First-principles data

Q: What does r2SCAN give for the (010) surface plane of lautite (CuAsS) (d<sub>slab</sub> = 3.8 Å) (remark: doubtful: it includes the strain energy of another functional's geometry)?
A: The E<sub>surf</sub> is 0.41 J/m^2.

Q: What does PBEsol give for a cubic IrAl<sub>3</sub>(111) slab (Pm-3m) (d<sub>slab</sub> = 6.7 Å)?
A: The work function Φ is 4.52 eV.

Q: What does PBE give for monoclinic Ta<sub>3</sub>GeSi<sub>5</sub> (C2)?
A: The a-axis lattice constant is 4.837 Å, the lattice parameter b is 8.392 Å, the c-axis length is 6.630 Å, the volumetric mass density is 9.329 g/cm3, the average nearest-neighbor distance is 2.582 Å and the β (conventional cell) is 90.11 °.

Q: What does LDA+U give for tetragonal Lu<sub>2</sub>VAsO<sub>8</sub> (I-4m2)?
A: The electron effective mass m* is 2.11 m_0.